DFT (r2SCAN) predicts that Ru4Fe2Y3 (P-1) has a volumetric mass density of 8.30 g/cc, an energy above the convex hull of competing phases of 0 meV atom⁻¹, a cohesive energy per atom of 5.46 eV atom⁻¹ and a DOS(E_F) of 0.82 per eV per atom. DFT (r2SCAN) gives AlRbSiO4 (Pnma) (without spin polarization) a volumetric mass density of 3.11 g/cc and a cohesive energy per atom of 5.91 eV atom⁻¹. Measurements on AlRbSiO4 (Pna21) find a density of 3.14 g/cm³. DFT (r2SCAN) predicts that InScS3 (I41/amd) has a volumetric mass density of 3.63 g/cc, an energy above the convex hull of competing phases of 29 meV atom⁻¹ and a cohesive energy per atom of 4.51 eV atom⁻¹. DFT (r2SCAN) gives Ir4ReMg2B2As (P4/mbm) a volumetric mass density of 13.89 g/cc, a cohesive energy per atom of 5.80 eV atom⁻¹ and a DOS(E_F) of 0.344 per eV per atom. DFT (r2SCAN) gives Nb4Ti3Ra2O18 (P21/c) a volumetric mass density of 5.93 g/cc, an energy above the convex hull of competing phases of -10 meV atom⁻¹ and a cohesive energy per atom of 6.65 eV atom⁻¹. r²SCAN+rVV10 predicts that Zr2CTe (P63/mmc) has a volumetric mass density of 7.39 g/cc, an energy above the convex hull of competing phases of -31 meV atom⁻¹, a cohesive energy per atom of 6.63 eV atom⁻¹ and a DOS(E_F) of 0.20 per eV per atom. DFT (r2SCAN) predicts that tetragonal thallium indium telluride has a volumetric mass density of 7.26 g/cc, a cohesive energy per atom of 2.43 eV atom⁻¹ and a DOS(E_F) of 0.199 per eV per atom. DFT (r2SCAN) gives AgNd5Te4 (Immm) a volumetric mass density of 7.04 g/cc, an energy above the convex hull of competing phases of 25 meV atom⁻¹ and a DOS(E_F) of 0.49 per eV per atom.